First-principles data

Compound; Symmetry; Method; Remark; E_f [eV/atom]; expt.
tetragonal ordered Ge0.5Si2.5N4; I-4; revPBE; doubtful: it includes the strain energy of another functional's geometry; -0.57; -
Sr2ZrPbO6; P4mm; SevenNet-0 (machine-learned potential); -; -2.45; -
trigonal Pd4Au3Ag2Cd3 intermetallic; P-3m1; r2SCAN; -; -0.25; -
anti-CdCl2-type Cs2O; R-3m; r2SCAN; -; -1.12; formation enthalpy = -82.7 kcal/mol (298 K)
tetragonal lead germanide PbGe; I-4m2; PBE; -; 0.29; -
orthorhombic AlB3P4; Amm2; rVV10; -; 0.13; -
cubic vanadium aluminum arsenide V6AlAs; Pm-3; SevenNet-l3i5 (machine-learned potential); -; -0.30; -
rhombohedral Lu2AsBi; R-3m; PBEsol; -; -1.08; -
trigonal gallium aluminum antimonide Ga5AlSb6; P3m1; PET-OMAD-S (machine-learned potential); -; -0.12; -
trigonal W3MoS3Se5; P3m1; PBE+D3(BJ); -; -0.72; -
tetragonal lead beryllium germanide PbBe2Ge2; P4/nmm; WC; doubtful: it includes the strain energy of another functional's geometry; 0.26; -
BAlAsBi; P3m1; PBEsol; -; 0.29; -
orthorhombic magnesium gallium scandium oxide MgGaScO4; Imma; PBEsol; -; -2.78; -
monoclinic LuScSi2O7; C2; MACE-MPA-0 (machine-learned potential); -; -3.39; -
orthorhombic cobalt silver germanide CoAgGe2; Pmn21; PBE; -; 0.07; -
MnCu3; P4/mmm; PET-OMat-S (machine-learned potential); not the ground state; 0.10; -
tetragonal MnTa2Fe intermetallic; P4/mmm; SevenNet-l3i5 (machine-learned potential); -; -0.24; -
orthorhombic Mo3Fe3Sn2 intermetallic; Amm2; PBE; doubtful: it includes the strain energy of another functional's geometry; 0.29; -
GeBi2Se2Te2; R3m; PBE+rVV10L; -; -0.27; -
monoclinic hafnium tungsten tantalum silicide HfW2TaSi4; Pm; LDA; doubtful: it includes the strain energy of another functional's geometry; -0.34; -
hexagonal ordered TiTe0.25S0.75; P-6m2; r2SCAN; doubtful: it includes the strain energy of another functional's geometry; -1.31; -
rhombohedral BiSb3Te6; R-3m; PBE+D3(BJ); -; -0.15; -
cubic ordered GaP0.5As0.5; F-43m; r2SCAN+D3(BJ); doubtful: it includes the strain energy of another functional's geometry; -0.46; -
trigonal hafnium tin selenide HfSnSe4; P-3m1; SevenNet-0 (machine-learned potential); doubtful: it includes the strain energy of another functional's geometry; -0.83; -
rhombohedral InGa4P3As2; R3m; PBEsol; -; -0.31; -
tetragonal Li4SrS2Br2; P4/mmm; SevenNet-0+D3(BJ) (machine-learned potential); -; -1.66; -
ZrHfSi4; C2/m; r2SCAN; -; -0.61; -
tetragonal calcium cadmium cobalt arsenide CaCdCoAs2; I-4m2; MACE-MPA-0 (machine-learned potential); -; -0.27; -
rhombohedral ruthenium nickel silicide RuNiSi4; R-3m; PBE; doubtful: it includes the strain energy of another functional's geometry; -0.32; -
trigonal ordered W0.5Mo0.5Te2; P-3m1; r2SCAN+rVV10; doubtful: it includes the strain energy of another functional's geometry; -0.19; -
tetragonal niobium hydride NbH5; I4/m; r2SCAN+D3(BJ); -; 0.57; -
monoclinic magnesium lanthanum niobium oxide Mg2LaNbO6; C2/m; PBE; -; -2.80; -